C14 Laves phase Os2Lu
functional: DFT-r2SCAN
plasma frequency: 3.99 eV
rms Fermi velocity: 3.32 ×10⁵ m/s
resistivity times mean free path: 10.9 ×10⁻¹⁶ Ω m²
lowest plasma frequency: 3.19 eV
highest plasma frequency: 5.23 eV
resistivity times mean free path along best axis: 6.49 ×10⁻¹⁶ Ω m²